Q: What does DFT (PBEsol) give for the (11-20) surface of ZnSnCTe in R3m (5.7 Å film)?
A: The mean nearest-neighbour (NN) spacing is 2.088 Å, the geometric slab thickness excluding atomic radii is 4.685 Å and the minimum distance between any two atoms is 1.439 Å.

Task: estimate the DFT (PBE) result for GdY2Fe9 in R3m, rhombohedral.
Answer: net magnetization 2.02 μB/atom

Task: estimate the DFT (LDA) result for the (100) face of GeSi4 in C2/m, monoclinic (11.3 Å thick hydrogen-passivated film).
Answer: IP 4.92 eV

Task: estimate the DFT (PBE) result for substitutional Ir on the Pt site (Ir_Pt) in ZrPtSi2 in Pmn21, orthorhombic (sublattice concentration 1/8).
Answer: DOS near EF (about ±0.4 eV) 0.340 states/eV per atom

Task: estimate the SCAN result for SiGe2C5 in I-42m, tetragonal.
Answer: E_form 0.47 eV per atom

Task: estimate the DFT (PBE) result for the (11-20) face of YScInN3 in P3m1, trigonal (slab thickness = 6.7 Å).
Answer: mean nearest-neighbour (NN) spacing 2.148 Å, geometric slab thickness excluding atomic radii 5.145 Å and minimum distance between any two atoms 2.058 Å

Task: estimate the PET-MAD-S 1.6 (machine-learned potential) result for the (111) face of cubic K2PtBr6 (slab thickness = 17.3 Å).
Answer: surface energy σ 0.08 J/m2

Q: What does revTPSS give for substitutional Al on the Si site (Al_Si) (site 1 of 2) in GeSi3O8 in C2, monoclinic (sublattice concentration 1/6) (remark: doubtful: it includes the strain energy of another functional's geometry)?
A: The energy of substitution is 2.58 eV.

Task: estimate the DFT (PBEsol) result for MnP-type CrP in Pnma.
Answer: DOS near EF (about ±0.2 eV) 0.817 states/eV per atom

Q: What does LAK give for Mg2SO in P4/mmm, tetragonal (remark: doubtful: it includes the strain energy of another functional's geometry)?
A: The E_form is -1.94 eV per atom.

Task: estimate the r2SCAN+rVV10 result for Sb4Se3S3 in P2/m, monoclinic.
Answer: highest Γ-point phonon frequency of the simulation cell 266.6 cm^-1

Q: What does AM05 give for substitutional vanadium on the Ti site in Na2CuTiS4 in P-6m2, hexagonal (sublattice concentration 1/4) (remark: doubtful: it includes the strain energy of another functional's geometry)?
A: The energy of substitution is 1.07 eV.